First-principles data

crystal	symmetry	system	theory	remark	result	lab value
AsCuZn	P6_3mc	(11-20) surface, 8.2 Å thin film	HSE06	doubtful: it includes the strain energy of another functional's geometry	surface formation energy 0.67 J m-2	-
CeHg	Pm-3m	-	SOGGA	-	calculated energy gap 0.00 eV	-
Ca5GaZn4	P4/mmm	(101) surface, 3.5 Å thin film	HSE06	doubtful: it includes the strain energy of another functional's geometry	surface formation energy 0.82 J m-2	-
CoNi2V3	P4/mmm	-	HISS	-	calculated energy gap 0.00 eV	-
CePd2Si2	I4/mmm	(100) surface, 8.3 Å thin film	r²SCAN	doubtful: it includes the strain energy of another functional's geometry	surface formation energy 1.50 J m-2	-
CaIr2ScTa	I-4m2	-	HSE12s	-	N(E) within ~0.2 eV of EF 0.547 states/eV per atom	-
zinc-blende magnesium sulphide	-	-	GGA-PBEsol	-	bulk modulus B 58 GPa	MgS (Fm-3m): bulk modulus = 78.9 GPa
FeNiPt2	C2/m	-	rev-vdW-DF2	-	N(E) within ~0.4 eV of EF 1.021 states/eV per atom; spin polarization around the Fermi energy -51.56 %; largest local magnetic moment (spin contribution) 3.107 μB	-